When Sr2AgBi (Fm-3m, cubic) is calculated with MACE-MPA-0 (machine-learned potential), the longitudinal wave speed cL in a polycrystal is 2.629 km/s, the transverse acoustic velocity vT in polycrystalline form is 1.496 km/s and the elastic-constant Debye temperature TD is 153.9 K.
We ran r2SCAN+SOC on the (10-11) surface of Au4InGa2 (R-3m) (7.3 Å film) and found that its work function Φ is 4.64 eV.
When a neutral C interstitial in CrPt6In (P4/mmm) (32-atom cell) is calculated with DFT-HSE06 (remark: doubtful), the cell spin magnetic moment is 13.44 μB.
When the (100) surface of Ti4N5 (I4/m) (13.2 Å film) is calculated with DFT-HSE06, the calculated bandgap is 0.00 eV.